formula; space group; case; method; result
LaSi2NbO8; I-4m2, no. 119; -; r2SCAN; "lowest optical phonon at the zone centre (negative if imaginary) 90.31 cm⁻¹; mean lattice thermal conductivity at 300 K 3.367 W/(m K); lattice thermal conductivity across the c axis at 300 K 3.136 W/(m K); lattice thermal conductivity along the c axis at 300 K 3.830 W/(m K); mean lattice thermal conductivity at 300 K with a single isotope of each element 3.371 W/(m K)"
SnLi2GeSe3S; Cm, no. 8; under biaxial strain of -1.6% in the (100) plane; PBE0; calculated band gap 2.92 eV